Simulation summary

rev-vdW-DF2 run on unpassivated (110) face of rutile-structured GeO2, ordered monolayer of the carboxylic acid C19H38O2 (R-COOH → RCOO* + H*, R = octadecyl, H* on a surface anion), surface density 2.8 molecules per nm², 1 in each cell (remark: this kind of calculation missed its lab check; sensitive to the slab's thickness) finished: adlayer thickness from the outermost atom of the uncoated surface to that of the adsorbates, disregarding hydrogen = 13.0 Å